Simulation summary

When AgCd3Ba2Ge4 in C222 is calculated with r²SCAN (remark: without LO-TO splitting), the top zone-centre optical mode is 209 cm⁻¹.